Simulation summary

We ran r2SCAN+SOC on the (110) surface of Ba5Mg4Ga (space group P4/mmm) (8.8 Å film) and found that its electronic density of states near the Fermi level (within about 0.2 eV) is 1.024 states/eV per atom. We ran r²SCAN on a Cr-on-Mn substitution (CrMn) (next to 6 Co and 6 Mn) in MnFe2Co2 (space group P3m1) (with 16.7% chromium) (remark: doubtful) and found that its electronic density of states near the Fermi level (within about 0.4 eV) is 1.163 states/eV per atom, its spin polarisation near the Fermi level is -39.12 %, its net spin magnetic moment per cell is 59.32 μ_B and its largest atomic spin magnetic moment is 2.737 μ_B. When a neutral Fe-on-Ge antisite defect (FeGe) (next to 6 Fe) in Fe5CoGe6 (space group P2/m) (24 atoms per supercell) is calculated with HISS, the electronic density of states near the Fermi level (within about 0.4 eV) is 0.265 states/eV per atom, the spin polarisation near the Fermi level is 13.00 %, the net spin magnetic moment per cell is 32.69 μ_B and the largest atomic spin magnetic moment is 3.367 μ_B. When a neutral vacancy on the Pt sublattice (VPt) in HfPt2O6 (space group P-31m) (27 atoms per supercell) is calculated with r2SCANh, the calculated maximum bandgap in the neighbourhood of the Fermi energy is 1.928 eV and the calculated electronic gap between occupied and empty levels is 0.000 eV. We ran r²SCAN on PtAgCu5Al (space group R3m) and found that its lattice parameter a is 4.174 Å and its unit-cell parameter c is 20.74 Å. When LiRaAgAs2 (space group I-4m2) is calculated with r²SCAN, the ΔHf is -0.8 eV atom⁻¹. We ran SevenNet-l3i5 (machine-learned potential) on a neutral vacancy on the Ge sublattice (VGe) (site 5 of 6) in Ge6S3SeTe2 (space group Pm) (24 atoms per supercell, pure elements as reference) (remark: doubtful: it relaxed to a cell whose proportions differ from the given one's by over 8%) and found that its formation energy E_f is 0.0 eV. We ran PBEsol+DMFT on a Si-on-As substitution (Si_As) (site 2 of 3) in La2VRh3As4 (space group C222) (on 1 of 12 sublattice sites) and found that its max. long-lived d moment (PM state) is 1.757 μ_B and its largest equal-time local magnetic moment of any d shell is 2.504 μ_B. When a La-on-Y substitution (LaY) in Y2IrPt3Al4 (space group P-4m2) (on 1 of 8 sublattice sites) is calculated with r²SCAN, the lattice parameter a is 4.192 Å, the unit-cell parameter c is 10.37 Å, the average bond length at the dopant site (16 nearest neighbors) is 3.296 Å and the volume change per atom is 0.772 %. We ran r²SCAN on a neutral Fe vacancy (next to 3 Fe and 9 Ni) in Fe4PdNi7 (space group P-1) (24-atom cell) and found that its mean radial displacement of the defect's first coordination shell (positive outward) is -0.034 Å and its maximum atomic displacement in the host lattice is 0.200 Å. We ran r²SCAN on a Sr-on-Cs substitution (SrCs) in Cs2RuCl6 (space group Fm-3m) (on 1 of 8 sublattice sites) (remark: doubtful: the cells may be in different spin or electronic states, so their differences needn't come from the stated change) and found that its largest atomic spin magnetic moment is 1.398 μ_B. We ran HSE06 on a neutral vacancy on the Te sublattice (VTe) (next to 3 Mg and 1 Zn) in ordered Mg0.25Cd0.25Zn0.5Te (space group R3m) (32 atoms per supercell) and found that its calculated maximum bandgap in the neighbourhood of the Fermi energy is 1.464 eV and its calculated electronic gap between occupied and empty levels is 1.464 eV. When DyCu2Si2 (space group I4/mmm) is calculated with r²SCAN, the mean atomic volume is 16 Å³ per atom. We ran GGA-PBEsol on a Cs2TeCl4I2(101) slab (space group I4/mmm) (12.5 Å slab) and found that its valence band maximum below the vacuum level is 5.8 eV. We ran PET-MAD-S 1.6 (machine-learned potential) on BaSrRhGe (space group R3m) and found that its mean atomic volume is 34 Å³ per atom. When NbMoSe3Te (space group P-3m1) is calculated with HSE06, the electronic density of states near the Fermi level (within about 0.4 eV) is 0.345 states/eV per atom.